Computed values

HSE06//r2SCAN+rVV10 predicts that an isolated Si atom on a single WS2 layer (remark: the same calculation in r2SCAN+rVV10 missed its lab check on barriers; assumes that the spin changes freely along the path) has a surface migration energy by the hopping mechanism, easiest direction of 0.414 eV.
r2SCAN+rVV10 predicts that a single yttrium adatom on the clean tantalum-terminated (0001) surface of θ-TaN (remark: this method missed its lab check on barriers; the program warned about an electronic state; the slab's magnetism may be an artefact) has a surface migration energy by the hopping mechanism, easiest direction of 0.122 eV.
rev-vdW-DF2 predicts that a single N adatom on monolayer 1T-HfS2 (remark: the same calculation in r2SCAN+rVV10 missed its lab check on barriers; the adatom is metastable, as it's lower once it enters or rearranges the surface; it may sink or react before it hops) has a surface migration energy by the hopping mechanism, easiest direction of 1.274 eV.
HSE06//r2SCAN+rVV10 predicts that a single O adatom on uncoated InAs(110) (remark: the same calculation in r2SCAN+rVV10 missed its lab check on barriers; the saddle lies beneath the surface) has a surface migration energy by the hopping mechanism, easiest direction of 1.975 eV and a hopping diffusion barrier E_hop along the next-easiest direction after the easiest of 2.093 eV.
rev-vdW-DF2 gives a single Pt adatom on Si(111), with one H on each top Si atom (remark: the same calculation in r2SCAN+rVV10 missed its lab check on barriers; it lies within the top layers, so is no ordinary adatom; the saddle lies beneath the surface) a surface migration energy by the hopping mechanism, easiest direction of 0.394 eV.
DFT (PBEsol) predicts that Cu₁ on 1.5% biaxially strained (tensile) graphene (remark: the same calculation in r2SCAN+rVV10 missed its lab check on barriers) has a surface migration energy by the hopping mechanism, easiest direction of 0.020 eV.
DFT (PBEsol) gives a lone Bi ad-atom on Mo(100) (remark: the same calculation in r2SCAN+rVV10 missed its lab check on barriers) a surface migration energy by the hopping mechanism, easiest direction of 1.039 eV.
DFT (PBEsol) gives a single Ta adatom on Rh(110) (remark: the same calculation in r2SCAN+rVV10 missed its lab check on barriers; the adatom is metastable, as it's lower once it enters or rearranges the surface) a surface migration energy by the hopping mechanism, easiest direction of 0.358 eV, a hopping diffusion barrier E_hop along the next-easiest direction after the easiest of 2.183 eV and an E_exch, barrier for swapping with a top-layer atom of 0.390 eV.
DFT (PBEsol) predicts that a single Ni atom adsorbed on the Au(111) surface at a biaxial tensile strain of 3% (remark: not checked against measurements; functionals disagree on its spin) has a surface migration energy by the hopping mechanism, easiest direction of 0.171 eV and an E_exch, barrier for swapping with a top-layer atom of 0.263 eV.
DFT (PBEsol) predicts that a lone Hf ad-atom on Cu(110) (remark: the same calculation in r2SCAN+rVV10 missed its lab check on barriers; the adatom is metastable, as it's lower once it enters or rearranges the surface; the adatom is partly embedded, or the surface buckles under it) has a surface migration energy by the hopping mechanism, easiest direction of 0.190 eV, a hopping diffusion barrier E_hop along the next-easiest direction after the easiest of 2.174 eV and an E_exch, barrier for swapping with a top-layer atom of 0.036 eV.
rev-vdW-DF2 predicts that a single Hf adatom on bare β-Mo2N(001) (remark: the same calculation in r2SCAN+rVV10 missed its lab check on barriers) has a surface migration energy by the hopping mechanism, easiest direction of 0.718 eV.
RPBE gives a single S adatom on Zn(0001) (remark: the same calculation in r2SCAN+rVV10 missed its lab check on barriers) a surface migration energy by the hopping mechanism, easiest direction of 0.304 eV.